Calculated properties

At the PBEsol+D3 level, orthorhombic Sb2Se3 (Pnma, orthorhombic) (under biaxial strain of +1.5% in the (100) plane, other dimensions fixed) shows a theoretical smallest direct gap of 0.840 eV. When unstrained Sb2Se3 (orthorhombic, Pnma) is measured, the smallest direct gap is 1.17 eV (298 K).
At the DFT-LDA level, MnZnO3 (R32) (-3% biaxial strain in the (0001) plane) shows a mean electron effective mass of 2.93 electron masses.
At the r2SCAN meta-GGA level, LiNbO3-type InFeO3 (R3c) (+1% biaxial strain in the (11-20) plane) (remark: not the ground state) shows a largest spin moment on one atom of 4.139 μB, an energy relative to the unstrained cell of 1.607 meV/atom and a mean in-plane stress, positive in tension of 2.489 GPa.
At the GGA-PBE level, orthorhombic SnGeO4 (Imm2, orthorhombic) shows an energy relative to the Cmmm order of -1.960 meV/atom.
At the DFT-LDA level, orthorhombic Ga7P6As (Imm2, orthorhombic) (remark: doubtful: it includes the strain energy of another functional's geometry) shows a formation energy of -0.4 eV per atom.
According to GGA-PBE, tetragonal Co2NiSi6 (I4/mmm, tetragonal) ((001)-plane biaxial strain: +2.4%) has a density of states within about 0.2 eV of the Fermi level of 0.259 states/eV per atom, an energy relative to the unstrained cell of 9.218 meV/atom and a mean in-plane stress, positive in tension of 4.621 GPa.
According to MACE-MPA-0 (machine-learned potential), hexagonal K6AuCuO2 (P-6m2, hexagonal) has a volume of 33 Å³ per atom.
According to r2SCAN meta-GGA, Rb2OsCl3Br3 (Fmm2) has a theoretical band gap of 0.0 eV.
According to PET-MAD-S 1.6 (machine-learned potential), InGaSb2 (Ima2) has a formation energy of -0.2 eV per atom.
At the PET-MAD-S 1.6 (machine-learned potential) level, cubic Li3WF6 (Fm-3m, cubic) shows a lowest optical phonon at the zone centre (negative if imaginary) of -240.2 cm⁻¹.
According to rev-vdW-DF2, monoclinic W2SSe3 (P21/m, monoclinic) has an energy relative to the Pmn21 order of -0.106 meV/atom.
At the PET-OMat-S (machine-learned potential) level, orthorhombic TaIrSi2 (Pmn21, orthorhombic) ((001)-plane biaxial strain: +3%) shows an energy relative to the unstrained cell of 24.34 meV/atom and a mean in-plane stress, positive in tension of 8.417 GPa.